Calculated properties

At the PBEsol level, HfCoSiGe in Pm, No. 6 shows an average distance from the Co site to its 7 nearest neighbors of 2.450 Å.

At the PBE level, Ti3CoSi3Ge in Pm, No. 6 shows an average distance from the Co site to its 7 nearest neighbors of 2.490 Å.